According to r2SCAN, a Ga atom (bonded to 5 O; 2.76 Å from the defect) at interstitial H (charge -1; as a hydroxyl; nearest metals In at 2.6 Å, In at 2.6 Å, Ga at 2.7 Å, Ga at 2.8 Å and In at 2.8 Å) in amorphous InGaZnO4 of low density (5.24 g/cm³) (remark: not checked against measurements; a learned potential made the glass; metals trap two of the electrons, and in HSE06 such forms are almost never as stable as charge +1; without the cell's charged background, about 0.2 eV higher per unit of positive charge; with the core hole its sign may differ) has an initial-state Ga 1s core-level binding energy shift relative to the Ga average in the defect-free film of 0.27 eV and a Ga 1s binding energy shift in the initial-state approximation, relative to the same atom without the defect of -0.32 eV.